compound & symmetry & theory & formation energy per atom [eV per atom] \\
\hline
ScMnNiPt & F$\bar{4}$3m & DFT (r2SCAN) & -0.70 \\